First-principles data

formula  space group  case  functional  result
ZnAl2GeN4  I-42m  Ge on the Al site  DD-RSH-CAM  (1+/0) thermodynamic transition level above the valence band edge 4.83 eV; (1+/0) thermodynamic transition level below the conduction band edge 0.05 eV
Ca3Zr2O7(110) surface  Cmcm  Ca termination above ZrO4  r2SCAN  surface energy γ 1.67 J/m2
laurionite-type barium hydroxide iodide  -  F substituting for O  r2SCAN+rVV10 with HSE06 band edges  zero-phonon line for hole capture in charge state -1 2.69 eV; reorganization energy for hole capture by the q = -1 defect 1.07 eV; mean energy of the phonons coupled to hole capture by a centre of charge -1 23 meV; lower-bound estimate of the Huang–Rhys parameter S for hole trapping in charge state -1 46.4; classical energy barrier for hole capture by multiphonon emission at charge -1 0.61 eV; luminescence peak if a centre of charge -1 captures a hole radiatively 1.61 eV
(VxAl1−x)2O3 (x = 0.625)  C2/c  random alloy  r2SCAN+U  volume per atom 9.6 Å³/atom